GaSBr, sheet, +1% biaxial strain in its plane by vdW-DF-cx (remark: doubtful) -> electron band mass 0.66 m_0
C8Si7Sn (P3m1, #156) by DFT-PBE -> electron band mass 0.38 m_0
LiMn2N2F2 (Cm) by PBE+U (remark: not the ground state; doubtful) -> electron band mass 0.95 m_0
GaAl3O6 (R3), +2.4% biaxial strain in the (0001) plane, other dimensions held by DFT-PBE -> electron band mass 0.34 m_0
w-BN (P63mc, #186), +0.8% biaxial strain in the (11-20) plane by DFT-PBEsol -> electron band mass 0.41 m_0
PbGeSiN4 (Pm) by DFT-PBEsol -> electron band mass 0.21 m_0
Al3O6Sc (Cm, #8), +0.5% biaxial strain in the (100) plane by DFT-PBE (remark: doubtful) -> electron band mass 1.63 m_0
Sc2Ge2Te5 (P-3m1) by LDA (VWN) -> electron band mass 0.49 m_0